DFT results

compound; case; method; remark; min. Mo-F bond distance [Å]; largest bonded Mo–F distance [Å]; d(Mo–O_surf) [Å]; vertical distance above the highest heavy atom of the adsorbate-free surface [Å]
bare (10-10) facet of hexagonal wurtzite ZnO; Mo atom (bonded to 6 F, and to O of the surface) of intact adsorbed MoF6, coverage 0.75 per nm²; r²SCAN+rVV10; "at best metastable, as a reacted form is lower; a bond of the surface opens"; 1.83; 2.06; 1.80; 1.8